Computed values

Crystal; Space group; Case; Functional; Remark; Result
C54 TiSi2; -; (001) biaxial strain, ε = -2%; DFT (LDA); doubtful; E(ε) − E(0) 13.18 meV per atom
LaZnSn; Ima2; uniaxially strained by +0.8% along [010]; PET-MAD-S 1.6 (machine-learned potential); doubtful: it relaxed to a cell whose proportions differ from the given one's by over 8%; "E(ε) − E(0) 0.412 meV per atom; applied uniaxial stress (σ > 0 for tension) 0.643 GPa"
Ti4CN3; Pm-3m; uniaxially strained by +0.5% along [110]; PET-OMat-S (machine-learned potential); -; "E(ε) − E(0) 0.309 meV per atom; applied uniaxial stress (σ > 0 for tension) 2.038 GPa"
Pb5CdTe6; C2/m; uniaxially strained by -2% along [100]; PET-MAD-S 1.6 (machine-learned potential); -; "E(ε) − E(0) 1.594 meV per atom; applied uniaxial stress (σ > 0 for tension) -0.748 GPa"
CrTi6C4Al; P-6m2; (0001) biaxial strain, ε = +1%; MACE-MPA-0 (machine-learned potential); -; "E(ε) − E(0) 3.051 meV per atom; mean in-plane stress (negative in compression) 3.840 GPa"
ordered CdS0.6Se0.4; R3m; (0001) plane strained biaxially by +3%, remaining dimensions unchanged; Stillinger-Weber (force field); -; "E(ε) − E(0) 19.97 meV per atom; mean in-plane stress (negative in compression) 3.897 GPa"
MoReS4; -; two-dimensional crystal, both in-plane lattice constants changed by -1.5%; MACE-MPA-0 (machine-learned potential); -; "E(ε) − E(0) 8.784 meV per atom; mean in-plane stress (σxx + σyy)/2 (negative in compression) -3.177 N/m"
beta-BiI; -; (001) plane strained biaxially by +4.5%, remaining dimensions unchanged; PET-MAD-S 1.6+D3(BJ) (machine-learned potential); -; "E(ε) − E(0) 15.91 meV per atom; mean in-plane stress (negative in compression) 1.186 GPa"
ordered Sn0.125Si0.375Ge0.5; P-43m; (001) biaxial strain, ε = +1%; MACE-MPA-0 (machine-learned potential); -; "E(ε) − E(0) 1.399 meV per atom; mean in-plane stress (negative in compression) 0.947 GPa"
KNaVF6; F-43m; -2% biaxial strain in the (001) plane; MACE-MPA-0 (machine-learned potential); -; "E(ε) − E(0) 2.715 meV per atom; mean in-plane stress (negative in compression) -1.360 GPa"
Ba2SrTi3O9; Amm2; (001) biaxial strain, ε = -1.6%; rigid-ion Morse (force field); doubtful; "E(ε) − E(0) 7.222 meV per atom; mean in-plane stress (negative in compression) -5.902 GPa"
ordered In0.75Al0.25N; Pm; uniaxially strained by +2% along [100]; PET-OMAD-S (machine-learned potential); -; "E(ε) − E(0) 3.920 meV per atom; applied uniaxial stress (σ > 0 for tension) 4.410 GPa"
ordered Ba0.5Sr0.5TiO3; Amm2; (001) biaxial strain, ε = +1.2%; DFT-r2SCAN; -; "E(ε) − E(0) 3.973 meV per atom; mean in-plane stress (negative in compression) 4.170 GPa"
ScInO3; R32; +1.6% uniaxial strain along [11-20]; PET-OMAD-S (machine-learned potential); -; "E(ε) − E(0) 1.834 meV per atom; applied uniaxial stress (σ > 0 for tension) 3.081 GPa"
ordered Sn0.25Ge0.75O2; C2/m; (001) biaxial strain, ε = +1%; DFT-PBE; -; "E(ε) − E(0) 1.963 meV per atom; mean in-plane stress (negative in compression) 3.226 GPa"
MgZnO2; Cm; -1.2% uniaxial strain along [010]; DFT-PBEsol; -; "E(ε) − E(0) 0.687 meV per atom; applied uniaxial stress (σ > 0 for tension) -1.462 GPa"